crystal	symmetry	system	theory	remark	result
CaMg2S3	Immm	-	DFT-LDA	doubtful: it includes the strain energy of another functional's geometry	formation energy -1.8 eV/atom
RbAuSeSO₈	P1	-	DD-RSH-CAM	-	calculated band gap 5.7 eV
MgScZr	P3m1	-	revTPSS	-	formation energy 0.0 eV/atom
B₄NP₂As	Pmm2	-	r2SCAN meta-GGA	-	mean electron effective mass 0.32 m_e
BaHfAs₂	R3̄m	-	HSE06 hybrid DFT	-	calculated band gap 0.0 eV
TiCuZnAl	Pmmm	-	MS2	-	volume 14 Å³/atom
NaAg4Br5	I4/mmm	+1.6% biaxial strain in the (001) plane, other dimensions held	MACE-MPA-0 (machine-learned potential)	-	energy relative to the unstrained cell 2.869 meV/atom; mean in-plane stress, positive in tension 1.063 GPa
Ba2Sn3O8	C2/m	-0.75% biaxial strain in the (001) plane	SevenNet-l3i5 (machine-learned potential)	-	volume 17 Å³/atom
SrGaB₂O₆	R3̄	-1% biaxial strain in the (0001) plane	r2SCAN+D4	-	density of states within about 0.2 eV of the Fermi level 0.683 states/eV per atom; energy relative to the unstrained cell 1.380 meV/atom; mean in-plane stress, positive in tension -2.027 GPa
KNaBaSn	F4̄3m	-	DFT (PBEsol)	-	hole mass (harmonic mean over directions) 0.469 m_e; shear modulus (Hill average) 10.59 GPa; Young's modulus (Hill average) 26.86 GPa; elastic constant C11 30.72 GPa; elastic constant C12 13.59 GPa
Rh2PdGa	I4/mmm	-	PET-MAD-S 1.6 (machine-learned potential)	-	bulk modulus 196 GPa
K3VSe4	I-43m	-	DFT (PBEsol)	-	lowest optical phonon at the zone centre (negative if imaginary) 60.12 cm⁻¹; birefringence (extraordinary less ordinary index) 0.000
Ba₄RhAsBr₂	P2/m	-	DFT (PBEsol)	-	volume 35 Å³/atom
Ca4Co	Pm-3m	-	PET-OMat-S (machine-learned potential)	-	volume 34 Å³/atom
Al₂PtPd	P4/mmm	on the lattice of Mg2PtPd	DFT (PBEsol)	-	resistivity times mean free path, ρλ (in the basal plane) 8.987 10⁻¹⁶ Ω m²; resistivity times mean free path, ρλ (along c) 8.718 10⁻¹⁶ Ω m²
ZrWGe2Si2	C2/m	-	SOGGA	-	calculated band gap 0.0 eV